{"formula": "zinc-blende GaBi", "case": "(210) facet", "xc": "r2SCAN+D4", "surface energy σ [J m⁻²]": 0.59}
{"formula": "spinel Cu2GeO4", "case": "(110) facet", "xc": "r²SCAN", "surface energy σ [J m⁻²]": 1.21}
{"formula": "Ba3Gd2O7", "sg": "I4/mmm", "case": "(105) surface", "xc": "r²SCAN", "surface energy σ [J m⁻²]": 0.71}
{"formula": "BiGaO3", "sg": "Pcca", "case": "(101) surface", "xc": "r²SCAN", "surface energy σ [J m⁻²]": 0.69}
{"formula": "KSnS3", "sg": "#2", "case": "(100) facet", "xc": "r2SCAN+rVV10", "surface energy σ [J m⁻²]": 0.38}
{"formula": "chalcopyrite BeSiAs2", "case": "(102) facet", "xc": "r²SCAN", "surface energy σ [J m⁻²]": 1.05}
{"formula": "LiMgAuSn", "sg": "#216", "case": "(331) facet", "xc": "r2SCAN+rVV10", "surface energy σ [J m⁻²]": 0.67}
{"formula": "V8MoTc2", "sg": "#12", "case": "(100) facet", "xc": "r²SCAN", "surface energy σ [J m⁻²]": 3.22}
{"formula": "Zr3Zn11", "sg": "#71", "case": "(013) facet", "xc": "r²SCAN", "remark": "perhaps lowered by a distortion", "surface energy σ [J m⁻²]": 1.64}
{"formula": "TlSeS", "sg": "#5", "case": "(11-1) facet", "xc": "r2SCAN+rVV10", "surface energy σ [J m⁻²]": 0.29}
{"formula": "Mn5B3", "sg": "#140", "case": "(102) facet", "xc": "r²SCAN", "surface energy σ [J m⁻²]": 2.36}
{"formula": "HfFeAl", "sg": "#38", "case": "(001) facet", "xc": "r²SCAN", "surface energy σ [J m⁻²]": 2.23}
{"formula": "Ti3GeN2", "sg": "#194", "case": "(20-21) facet", "xc": "GGA-PBEsol", "surface energy σ [J m⁻²]": 1.80}
{"formula": "Ca2Mg(CO3)3", "sg": "#159", "case": "(10-15) facet", "xc": "r²SCAN", "remark": "may be polar", "surface energy σ [J m⁻²]": 0.90}
{"formula": "Y3CuGeSe7", "sg": "#173", "case": "(0001) facet", "xc": "r²SCAN", "remark": "may be polar", "surface energy σ [J m⁻²]": 0.63}
{"formula": "HfRuP", "sg": "#189", "case": "(11-20) facet", "xc": "r²SCAN", "surface energy σ [J m⁻²]": 2.10}